Computed values

| crystal | space group | theory | remark | enthalpy of mixing ΔH_mix from the P63mc end members CdSe and HgSe [meV atom⁻¹] |
|---|---|---|---|---|
| CdHg3Se4 | Cm | HSE06 | doubtful: it includes the strain energy of another functional's geometry | 2.967 |